RbLiSe in P4/nmm, +1.2% uniaxial strain along [100] by rev-vdW-DF2 => volume 27.0 Å³/atom
Pd2Au3AgIn3 in P-62m, at 2.5 GPa by PBEsol => volume 17.4 Å³/atom
Pd3P2O8 in P-1 by PBEsol => volume 13.8 Å³/atom
W2ReTe4Se2 in P3m1 by r2SCAN+rVV10 => volume 24.9 Å³/atom